Calculated properties

- strontium–lead neutral-atom pair in isolation, lowest electronic state found, classical scattering by the repulsive part of the potential, Pb striking Sr at rest, by laboratory energy: scalar-relativistic r2SCAN (remark: not checked against measurements) Sn at 336 eV 814 eV Å², Sn at 1009 eV 1530 eV Å², Sn at 3365 eV 2880 eV Å², Sn at 10094 eV 4710 eV Å²
- CH3C(C)CC(CH3)CHO/Ru(10-11): r2SCAN+rVV10//rev-vdW-DF2 (remark: the same calculation in rev-vdW-DF2 missed its lab check) ΔEf (vs. CH4(g), H2O(g), H2(g)) 5.34 eV
- monoclinic hafnium oxide (space group P2_1/c, No. 14), substitutional N impurity at the O site paired with a substitutional F impurity at the O site (NO–FO), charge +1, spin 1/2, on the O site with 3 Hf at a mean 2.08 Å and the O site with 3 Hf at a mean 2.08 Å, about C1 symmetry, nucleus: Hf with 6 O at 2.04 to 2.23 Å and 1 N at 2.12 Å, 2.12 Å from the atom with the most spin: PBEsol on HSE06 geometries (remark: this charge is never the stable one; the isotropic part lacks core polarization) ¹⁷⁷Hf Fermi contact hyperfine interaction -21.0 MHz, axial part (A∥ − A_iso)/2 of the ¹⁷⁷Hf hyperfine tensor -0.60 MHz
- CH2CHNH2 adsorbed on the Al/Ni-terminated NiAl(110) surface: r2SCAN+rVV10//rev-vdW-DF2 (remark: the same calculation in rev-vdW-DF2 missed its lab check on binding energies) G_ads (harmonic), 10 Pa, 200 °C 0.26 eV, G_ads (harmonic), 10 Pa, 300 °C 0.54 eV, G_ads (harmonic), 10 Pa, 400 °C 0.81 eV
- gas-phase protolysis Ni(CH2CHCH2)Cp + HCOOH → Ni(CH2CHCH2)(HCOO) + CpH: CCSD(T)//ωB97X-D3(BJ) (remark: the same calculation in ωB97M-V missed its lab check on transition metals' reaction enthalpies; a large T1 diagnostic) heat of reaction ΔH at 298 K 48.0 kJ/mol
- Pca2₁ Hf0.5Zr0.5O2 with 6.25% Sc on cation sites, compensated by vacancies on 1.56% of O sites, (111) film at +3% biaxial strain, one quasi-random Hf15Zr15Sc2O63 cell, uniform polarization reversal through the tetragonal structure: LDA (remark: the same calculation in r2SCAN+rVV10 missed its lab check; real films switch at far lower fields) intrinsic Ec from the steepest slope of the path (forward) 5.4 MV/cm, intrinsic coercive field from the maximum slope of the switching path, backward 5.4 MV/cm
- removal of OCH2CF3 from gaseous HfCl3(OCH2CF3) to leave HfCl3: r2SCAN-D4//ωB97X-D3(BJ) (remark: not checked against measurements) dissociation energy at 0 K 5.20 eV
- O vacancy near the interfaces of HfO2 over SiO2 on Si(001), 2.1 Å into the amorphous SiO2 from interface 3, the second interface of SiO2 with HfO2, total charge 0, reaction: Si-Si + H2 → Si-H + H-Si: HISS (remark: one path at one site in one model; may include a change elsewhere in the stack; not checked against measurements) Ea,fwd 2.05 eV, energy of the transition state relative to the final state 3.83 eV, reaction energy, ΔE -1.77 eV
- cubic copper (space group Fm-3m, No. 225), under a constant hydrostatic tension of 2 GPa, in tension along [111], other stresses relaxed, stress and strain counted from the hydrostatic state: PBEsol σ_true at 1% tensile strain 2.18 GPa, σ_true at 2.5% tensile strain 5.29 GPa, σ_true at 5% tensile strain 9.89 GPa, σ_true at 7.5% tensile strain 13.9 GPa, σ_true at 10% tensile strain 17.0 GPa
- surface reaction SiF2CH3_ads → CH3_ads + SiF2_ads on Mo3Si(110), Si termination: rev-vdW-DF2 (remark: this method missed its lab check) activation energy (Ea) relative to the adsorbed reactant state 0.70 eV
- amorphous indium gallium oxide (In:Ga = 1:1 in atomic ratio) with interstitial oxygen, at a site where it rests at charge 0 as a peroxide ion, with O bonded to In at 2.19 Å, In at 2.24 Å, Ga at 2.33 Å, and O bonded to Ga at 1.87 Å, In at 2.36 Å: HISS (remark: a learned potential made the glass; not checked against measurements, and a related check on crystals missed; a single hole may be bound too weakly; one site in one model) effective electron–electron correlation energy U 0.08 eV
- gas-phase reaction Ti(OMe)3(OEt) → Ti(OMe)2(OEt) + OMe: a collision-limit estimate on r2SCAN-D4//PBE0-D3(BJ) (remark: not checked against measurements) log10 of the upper-bound first-order rate constant (s⁻¹) in the high-pressure limit at 200 °C -23.5, log10 of the upper-bound first-order rate constant (s⁻¹) in the high-pressure limit at 300 °C -15.9, log10 of the upper-bound first-order rate constant (s⁻¹) in the high-pressure limit at 400 °C -10.5
- Ca-doped, O-deficient tetragonal Hf0.5Zr0.5O2 (P42/nmc) with Ca on 3.12% of cation sites and compensating vacancies on 1.56% of O sites, clamped to the polar phase's (001) plane at -1% biaxial strain, in its own lowest orientation, one quasi-random Zr16Hf15CaO63 cell: PBEsol (remark: not checked against measurements) theoretical VBM–CBM gap (counting any defect levels) 4.01 eV
- bare (100)-oriented silicon surface with asymmetric dimers in a primitive (2×2) pattern, N atom (bonded to 2 C and Ta; one of 3 alike) of intact adsorbed Ta(NMe2)5, coverage 0.85 per nm²: r2SCAN ΔSCF on r2SCAN+rVV10 geometries (remark: its lab check passed, but had no case like this; partly dissociated, with a bond stretched by over 18%; at best metastable, as a reacted form is lower; less sure, as electrons probably drifted into a level that the hole pulls down) N 1s XPS binding energy referred to the vacuum level of the surface before adsorption and calibrated to a single measured peak 404.82 eV
- tetragonal palladium oxide: PBEsol a-axis length 3.035 Å, unit-cell edge length c 5.340 Å; vs experiment: a = 3.043 Å (tetragonal)
- Al adatom on Al/Pt-terminated fluorite PtAl2(110), ideal cut: RPBE + transition-state theory with r2SCAN vibrations (remark: the same calculation in r2SCAN missed its lab check on pure metals' adatoms; this ideal face wouldn't be stable in equilibrium) log10 of the single-defect diffusivity transverse to [-110] in cm² s⁻¹ at 300 °C -13.6
- perovskite modification of SrSnO3, (111) film at -2% biaxial strain, space group P21/c: PBEsol (remark: not checked against measurements) min. optical phonon freq. at Γ (20 atoms/cell, no NAC) 99 cm-1, frequency of the hardest optical Γ mode in the 20-atom cell with no LO-TO correction 739 cm-1
- first intermediate in the aqueous cleavage of the Si-C bond of SiF3-CH3 (a cluster model of a low-k organosilicate) by HF, 6 further explicit waters, etchant at 1 mol/L, associative path; at this point: adduct: B3LYP-D4/C-PCM r(Si–C_leaving) 1.857 Å
- bare Rh(111), C atom (bonded to 2 H, and to 3 Rh of the surface) of intact adsorbed CH2, coverage 1.01 per nm²: r2SCAN ΔSCF on r2SCAN+rVV10 geometries (remark: at best metastable, as a reacted form is lower) C 1s XPS peak position on a Fermi-referenced binding-energy scale calibrated with one measured line 283.64 eV
- low-density a-InGaZnO4 (ρ = 5.53 g/cm³), O atom (bonded to 1 Ga and 3 Zn; 3.66 Å from the defect) at an O vacancy holding two H (charge 0; as two H on metals; the missing O was bonded to 1 Ga and 2 Zn; nearest metals Zn at 1.7 Å, Ga at 2.2 Å, Zn at 2.6 Å, Zn at 3.3 Å and Ga at 3.7 Å): LAK on r2SCAN geometries (remark: such values missed their lab check; a learned potential made the glass; includes a lasting rearrangement of the glass) ¹⁷O quadrupole coupling constant (C_Q) 2.01 MHz
- tetragonal lanthanum disilicide (space group I4_1/amd, No. 141), O interstitial (O_i): PBEsol (remark: not checked against measurements) defect formation energy relative to the lowest-energy O site at the La-rich limit where a native defect becomes spontaneous 0.15 eV, defect formation energy relative to the lowest-energy O site at the Si-rich limit where a native defect becomes spontaneous 0.00 eV, formation energy relative to the most stable O site, at the midpoint of the chemical potential range 0.00 eV
- the Σ3 (441)/(225)[1-10] asymmetric tilt grain boundary in rock-salt MgO: r²SCAN (remark: not checked against measurements) work of separation 3.85 J m-2
- gaseous Hf(NH2)4, name: tetraamidohafnium: binary-encounter-Bethe (BEB) theory on Hartree-Fock orbitals with an ωB97M-V threshold (remark: not checked against measurements; Hartree-Fock's electronic state may differ from DFT's) electron-impact total ionization cross section (TICS) at 10 eV 0.286 Å², electron-impact total ionization cross section (TICS) at 12 eV 1.20 Å², electron-impact total ionization cross section (TICS) at 15 eV 2.81 Å², electron-impact total ionization cross section (TICS) at 20 eV 6.01 Å², electron-impact total ionization cross section (TICS) at 30 eV 10.4 Å², electron-impact total ionization cross section (TICS) at 50 eV 14.1 Å²
- hexagonal beryllium (space group P6_3/mmc, No. 194), intrinsic I2 fault on the (0001) plane: PBEsol on r2SCAN geometries (remark: not checked against measurements) fault energy per unit area 501 mJ/m²